r2SCAN+D3(BJ) predicts that substitutional phosphorus on the oxygen site (PO) (3-fold site) in orthorhombic CuGeO₃ (1 in 24) (remark: not the ground state; doubtful) has a cell spin magnetic moment of 5 Bohr magnetons. r2SCAN+rVV10 predicts that a neutral sodium vacancy (VNa) in NaCrSi₂O₆ (space group C2/c, No. 15) (40-atom cell) has a cell spin magnetic moment of 11 Bohr magnetons and a largest on-site spin moment of 2.486 Bohr magnetons.